DFT-PBEsol run on CdRbP (space group No. 129) (remark: without LO-TO splitting) finished: highest-frequency Γ mode without LO–TO splitting = 248 1/cm
DFT-PBEsol run on CuAuHg₂ (space group No. 123) finished: near-Fermi-level density of states (DOS, window half-width ≈ 0.4 eV) = 0.286 states/eV per atom, maximum zone-centre phonon frequency ω_max of the modelled cell = 160.3 1/cm